DFT results

NaCaAlH2F4 in P321 | r²SCAN+rVV10 | net moment: 0.00 μB per atom
Cu3 In1 O6 Sn1 Zn1 in P2_1 | HSE06 | net moment: 0.00 μB per atom